{"formula": "2H-MoTe2", "sg": "P63/mmc", "case": "interstitial N", "xc": "r2SCAN+rVV10", "Bader charge of the N atom (defect charge +1) [e]": -1.10, "Bader charge of the N atom (defect charge 0) [e]": -1.13, "Bader charge of the N atom (defect charge -1) [e]": -1.35}